1. amorphous InGaZnO4 with a low mass density of 5.53 g cm⁻³, In atom (bonded to 5 O and 1 H; to 5 O without the defect; 2.04 Å from the defect) at interstitial H (charge -1; as H on metal; nearest metals In at 1.8 Å, In at 2.0 Å, In at 3.3 Å, Zn at 3.4 Å and Ga at 3.4 Å): LAK on r²SCAN geometries (remark: such values missed their lab check, which had only other elements; a learned potential made the glass; usually not the lowest form at this charge) ¹¹⁵In nuclear quadrupole coupling constant (C_Q) 163 MHz
2. amorphous InGaO_x (In/Ga = 1/1), In atom (bonded to 6 O; 3.68 Å from the defect) at an O vacancy holding one H (charge -1; as H on metal; the missing O was bonded to 2 In and 1 Ga; nearest metals In at 1.8 Å, In at 2.1 Å, Ga at 2.1 Å, In at 3.7 Å and Ga at 3.7 Å): r2SCAN (remark: such values missed their lab check, which had only other elements; a learned potential made the glass; metals trap two of the electrons, and in HSE06 such forms are almost never as stable as charge +1) ¹¹⁵In nuclear quadrupole coupling constant (C_Q) -153 MHz, asymmetry parameter η of the electric field gradient tensor 0.54
3. a-InGaZnO (In:Ga:Zn = 10:1:1), In atom (bonded to 6 O; 3.91 Å from the defect) at an O vacancy (charge +2; the missing O was bonded to 2 In and 1 Ga; nearest metals In at 2.0 Å, In at 2.2 Å, Ga at 2.3 Å, In at 3.6 Å and Zn at 3.8 Å): r2SCAN (remark: such values missed their lab check, which had only other elements; a learned potential made the glass; includes a lasting rearrangement of the glass) ¹¹⁵In nuclear quadrupole coupling constant (C_Q) -334 MHz, asymmetry parameter η of the electric field gradient tensor 0.49
4. amorphous In-Ga-Zn oxide (In:Ga:Zn = 4:2:3), In atom (bonded to 6 O; 2.70 Å from the defect) at interstitial H (charge +1; as a hydroxyl; nearest metals Zn at 2.4 Å, In at 2.4 Å, In at 2.7 Å, In at 2.8 Å and In at 3.0 Å): HSE06 on r²SCAN geometries (remark: such values missed their lab check, which had only other elements; a learned potential made the glass; the sign means little, as η is near 1) ¹¹⁵In nuclear quadrupole coupling constant (C_Q) -208 MHz
5. a-InGaZnO (In:Ga:Zn = 2:1:1), In atom (bonded to 5 O; 3.63 Å from the defect) at an O vacancy (charge +2; the missing O was bonded to 1 In and 2 Ga; nearest metals In at 2.1 Å, Ga at 2.6 Å, Ga at 2.7 Å, Zn at 3.2 Å and In at 3.3 Å): r2SCAN (remark: such values missed their lab check, which had only other elements; a learned potential made the glass) ¹¹⁵In nuclear quadrupole coupling constant (C_Q) 247 MHz, asymmetry parameter η of the electric field gradient tensor 0.32
6. a-InGaZnO (In:Ga:Zn = 5:1:3), In atom (bonded to 6 O at 2.16 to 2.28 Å), pristine structure from quench run 1: r²SCAN with semicore states (remark: such values missed their lab check, which had only other elements; a learned potential made the glass) ¹¹⁵In nuclear quadrupole coupling constant (C_Q) -165 MHz
7. amorphous form of In2O3, In atom (bonded to 6 O at 2.08 to 2.54 Å), pristine structure from quench run 1: r²SCAN with semicore states (remark: such values missed their lab check, which had only other elements; a learned potential made the glass; the sign means little, as η is near 1) ¹¹⁵In nuclear quadrupole coupling constant (C_Q) -144 MHz
8. amorphous InZnO_x (In/Zn = 5/1), In atom (bonded to 6 O; 3.54 Å from the defect) at an O vacancy (charge +2; the missing O was bonded to 4 In; nearest metals In at 2.1 Å, In at 2.2 Å, In at 2.3 Å, In at 2.3 Å and In at 3.4 Å): HSE06 on r²SCAN geometries (remark: such values missed their lab check, which had only other elements; a learned potential made the glass; includes a lasting rearrangement of the glass) ¹¹⁵In nuclear quadrupole coupling constant (C_Q) 177 MHz